DFT results

| crystal | system | theory | remark | result |
|---|---|---|---|---|
| t-phase Hf₀.₅Zr₀.₅O₂ (P42/nmc) with 3.12% Sr (cation-site basis) and 1.56% compensating O vacancies (O-site basis) | lattice-matched to the polar phase's (111) plane under +3% biaxial strain, own minimum-energy orientation, cation disorder from a single Zr₁₆Hf₁₅SrO₆₃ SQS | r2SCAN+rVV10 | the tetragonal cell is distorted, and is tetragonal only on average | average effective coordination number of O 3.2; average bond length l_av of O 2.140 Å |
| amorphous HfO2 with 6.7 OH per nm² | reaction O-[C5H13O2Si]* + MoO2Cl2 → O-MoO2Cl* + [C5H13O2Si]Cl* at a full inhibitor layer of trimethoxy(propyl)silane (bound by Si(nPr)(OMe)3 + H* → SiC5H13O2* + CH4O; 2.5 per nm²), less one molecule per cell,, 1.19 nm² cell, gas at 10 Pa | transition-state theory on ωB97M-V//r2SCAN+rVV10 | not checked against measurements; one patch of a glass that a learned potential made; the product can fall back, so it assumes a further step that takes 1 s; with estimated vibrations | log10(r_net / s⁻¹) per site at 250 °C, competing reactions neglected -6.5; log10(r_net / s⁻¹) per site at 400 °C, competing reactions neglected -6.8; log10(r_net / s⁻¹) per site at 550 °C, competing reactions neglected -8.0 |
| the bcc Mo(110) / CrB-type HfAl(001) junction | listed from the bottom up, matched at 12:5 surface cells, strained by up to 2.6%, close-packed rows parallel | PBEsol + Landauer transport | the same calculation in r2SCAN missed its lab check on sharp joins of pure metals; an idealized interface | AR 2.82 fΩ m²; average reflection probability R for electrons incident from the lower Mo side 80.9 %; average reflection probability of electrons arriving from the overlying HfAl 45.6 %; ballistic Landauer conductance per unit area 0.2243 ×10¹⁵ S/m² |
| polar orthorhombic (Pca21) ZrO2 with Sr on 3.12% of the cation sites and compensating vacancies on 1.56% of the O sites | stress-free, one quasi-random Zr31SrO63 cell, uniform polarization reversal with the polar and spacer layers swapping roles | HSE06 on r2SCAN+rVV10 geometries | not checked against measurements | activation barrier for ferroelectric switching 41.7 meV per formula unit |
| hydroxylated bixbyite Y2O3(111), with 3.1 bridging OH per nm² | reaction OH* + aniline → NHPh* + H2O (surface group's replacement), 1.94 nm² cell | rev-vdW-DF2//r2SCAN+rVV10 | not checked against measurements | reactant adsorption energy (negative if bound) -1.21 eV; reaction energy ΔE, separated reactants → separated products, at the most favorable site found 0.31 eV |
| bare Si(100), with buckled dimers (p(2×2)) | C atom (in CH3Al; bonded to 3 H and Al) of reacted AlHMe2 (split into CH4Al (on Si) and CH3 (on Si)), coverage 0.85 per nm² | PBEsol ΔSCF on r2SCAN+rVV10 geometries | its lab check passed, but had no case like this; other products may be lower | BE(C 1s) relative to E_vac of the surface prior to adsorption (single-line experimental calibration) 288.78 eV |
| one Zr atom on a free-standing pristine MoTe₂ monolayer with the trigonal prismatic 1H structure | - | rev-vdW-DF2 on r2SCAN+rVV10 geometries | the same calculation in r2SCAN+rVV10 missed its lab check; the top is a crossing of two electronic states | ΔE_TS for atom permeation, referenced to the gas-phase atom -2.12 eV |
| δ-Ni₂Al₃ | cell and coordinates from the r²SCAN meta-GGA | GGA-PBEsol | - | a-axis ρ₀λ figure of merit in the constant-mean-free-path approximation 11.8 ×10⁻¹⁶ Ω m²; resistivity–mean free path product for transport along c, constant-λ approximation 18.8 ×10⁻¹⁶ Ω m²; ρ×λ figure of merit (constant mean free path, from the isotropic average of the conductivity tensor) 13.5 ×10⁻¹⁶ Ω m² |